Formula; Space group; Case; Theory; Result
As4Si3; C2/m, No. 12; -; HSE06 hybrid DFT; calculated band-gap energy 0.96 eV
Ti3W; P63/mmc, No. 194; -; r2SCAN meta-GGA; volume per atom 16.7 Å^3/atom
tetraarsenic trisulfide; P21/m, No. 11; carriers: holes; a thermal average over PBEsol's bands (fitted to HSE06's, with spin-orbit coupling); hole transport effective mass m*σ from HSE06 bands 1.637 mₑ
(10-1) AlCaMgNaS4 surface; Pc, No. 7; -; r2SCAN meta-GGA; surface energy γ 0.51 J/m^2
AgInSeTe; I212121, No. 24; -; r2SCAN+D4; formation energy per atom -0.42 eV per atom
trinickel phosphide; P-3c1, No. 165; gap: HSE06; r2SCAN, with independent particles; "layer thickness d (OD = 3, λ = 193 nm) 72 nm; film refractive index at 193 nm 2.02; imaginary refractive index k of the film at 193 nm 1.47"
MgZnGe2As4; P2221; -; r2SCAN+rVV10; formation energy per atom 0.06 eV per atom
K2MgTiSi2; P-4m2; temperature: 300; PET-MAD, anharmonic (SCPH), on a structure that the potential relaxed and DFT didn't; degree of anharmonicity σ at 300 K from SCPH with a machine-learning interatomic potential, neglecting zero-point vibrations 0.19
GeIn2MgN4; I-4, No. 82; -; r2SCAN+rVV10; "theoretical density 5.92 g/cm^3; decomposition energy (negative if stable) 35 meV/atom; cohesion energy 4.23 eV per atom"
C2Mg5N10Sn3; R-3m, No. 166; temperature: 300; r2SCAN meta-GGA; "r2SCAN Boltzmann-transport lattice thermal conductivity κl along the best-conducting direction at 300 K 14.74 W/m-K; direction-averaged phonon thermal conductivity of the isotopically pure crystal at 300 K from the Boltzmann transport equation with r2SCAN 12.23 W/m-K; relative weight of four-phonon processes in the scattering of heat-conducting phonons at 300 K (r2SCAN Boltzmann transport) 9.2 %; phonon mean free path at which the normalized cumulative κL reaches 0.5 (BTE with r2SCAN, T = 300 K) 21.3 nm; r2SCAN-BTE κl ∥ a at 300 K 14.74 W/m-K; lattice thermal conductivity along the b axis at 300 K (BTE, r2SCAN) 14.74 W/m-K"
(201) RuYZr surface; Pnma, No. 62; -; DFT (PBEsol); work function Φ 3.12 eV
Co3FeNi4; Amm2, No. 38; -; phonons alone in PBEsol, with the spins held in order, at 300 K; "phonon-limited electron MFP at 300 K 61.0 nm; phonon-limited electrical resistivity at 300 K 2.46 micro-ohm cm"
Br5LiO4W2; P-1, No. 2; -; G₀W₀@r2SCAN (with r2SCAN's spin-orbit coupling added); "calculated minimum direct band gap (G0W0+SOC) 2.19 eV; calculated difference between the direct and fundamental band gaps (G0W0+SOC) 0.00 eV"
Be2CsI5; P31m, No. 157; -; a fit to the RPA's screening (on r2SCAN's bands); inverse screening radius 1.15 Å⁻¹
silicon ditelluride; I-42d, No. 122; -; r2SCAN+rVV10; "modulus of rigidity 12 GPa; modulus of elasticity 30 GPa"
BaGa2Si4; Cmcm, No. 63; non-spin-polarized; r2SCAN meta-GGA; calculated band-gap energy 0.00 eV